Simulation summary

| crystal | system | theory | DOS near E$_F$ (about ±0.4 eV) [states/eV per atom] |
|---|---|---|---|
| L12 NbRu$_3$ | Pb-on-Ru substitution (PbRu), 1 in 24 | r²SCAN | 0.980 |